DFT results

| formula | space group | case | method | remark | result |
|---|---|---|---|---|---|
| Ba2LaTaO6 | R-3 | neutral interstitial Li, vs. pure elements, 30 atoms/cell | GGA-PBE | doubtful: it includes the strain energy of another functional's geometry | formation energy 2.14 eV |
| Ca3NbO4 | Pm-3m | - | GGA-PBEsol | - | volume 12.4 Å³ per atom |
| LiSi2N3 | Cmc21 | neutral Si vacancy, 36-atom cell, from the pure elements | GGA-PBEsol | - | formation energy 11.66 eV |
| CaHfNi2C2 | P-4m2 | - | r²SCAN | - | density of states within about 0.4 eV of the Fermi level 0.452 states/eV per atom |
| Be3CdS3Se | R3m | (11-20) face, film thickness 7.2 Å | HSE03 | - | calculated smallest direct gap 3.097 eV |
| tetragonal ZnF2 | - | (110) face, film thickness 10.0 Å | GGA-PBE | doubtful: it includes the strain energy of another functional's geometry | surface energy 0.39 J/m² |
| NiCdZnSn | P3m1 | (11-20) face, film thickness 4.2 Å | GGA-PBEsol | - | work function 4.31 eV |
| wurtzite BP | - | (11-20) face, film thickness 9.5 Å | PBE+D3(BJ) | - | electron affinity 4.32 eV |
| Ba2Ag2CS | P-6m2 | - | PBE+D3 | - | density of states within about 0.4 eV of the Fermi level 0.198 states/eV per atom |
| MgZnO2 | P3m1 | (11-20) face, film thickness 9.8 Å | LDA | - | ionization potential 6.02 eV |
| CdGeO3 | R-3c | (11-20) face, film thickness 5.3 Å | HSE06@PBE | - | calculated band gap 2.73 eV |
| HfZr2N3 | Immm | (001) face, film thickness 9.7 Å | SevenNet-l3i5 (machine-learned potential) | - | surface energy 2.14 J/m² |
| PdAu7 | Fm-3m | - | GGA-PBEsol | - | volume 16.6 Å³ per atom |
| EuAlGa3 | I4mm | - | GGA-PBE | - | net magnetic moment 1.37 μB per atom |
| Si3Ge2Sn | P3m1 | - | GGA-PBEsol | - | bulk modulus 73 GPa |
| InBi | - | thin (100)-oriented layer, thickness ~12 Å, As replacing the outermost Bi atoms | GGA-PBE | doubtful | density of states within about 0.2 eV of the Fermi level 0.350 states/eV per atom |